## Be11Si7O22N2 (space group P1)
DFT (r2SCAN) results
volume: 9.0 Å³ per atom

## La$_3$MgO (space group Pm-3m)
r2SCAN+rVV10 results
volume: 26.5 Å³ per atom